Calculations on gaseous CH2FCF2 (name: 1,1,2-trifluoroethyl radical) with r2SCAN-D4//ωB97X-D3(BJ) yield an adiabatic IE of 8.35 eV. Calculations on the loss of H⁺ from [Pd(NH3)(H2O)3]²⁺ to form [Pd(NH3)(OH)(H2O)2]⁺ in aqueous solution with ωB97M-V/SMD//B3LYP-D4 with 12 explicit outer waters (remark: this method missed its lab check; the method's mean absolute error on like measurements is 1.6 log units) yield a pKa value at 25 °C of 1.6 and a Δ_rG° at 25 °C of 9.2 kJ/mol. With harmonic transition-state theory on optB88-vdW//rev-vdW-DF2, we obtain for the reaction MoOCl4* + SiI3* → MoOCl3* + SiClI3* on Si-terminated tetragonal MoSi2(112) (remark: the same calculation in rev-vdW-DF2 missed its lab check on barriers; the surface itself rearranges; a much lower path may exist) a log10 of the site-normalized forward rate constant in s⁻¹ at unit coverages, 200 °C of -3.9, a log10 of the site-normalized forward rate constant in s⁻¹ at unit coverages, 300 °C of -1.0 and a log10 of the site-normalized forward rate constant in s⁻¹ at unit coverages, 400 °C of 1.0. Calculations on a Ta atom (in CH3Cl3Ta; bonded to C and 3 Cl, and to 2 O of the surface) of the adsorbed product of the step O-TaCl4* + AlMe3 → O-TaMeCl3* + AlMe2Cl (earlier: TaCl5 binds at O-H and loses Cl as HCl) on SiO2(101) (α-cristobalite, single SiOH: 4.9 nm⁻²) (coverage 0.61 per nm²) with r2SCAN on r2SCAN+rVV10 geometries (remark: the product may have lower forms) yield a Q_Bader of Ta (ground state) of 2.59 e, a Bader charge of Ta with the core hole (hole charge included) of 2.32 e and a number of electrons gained by the adsorbate on core-hole formation from Bader analysis, which overestimates the charge transfer of 0.34.